Formula, Symmetry, Functional, Bulk modulus [GPa]
Ga3P2As, #156, DFT-PBEsol, 80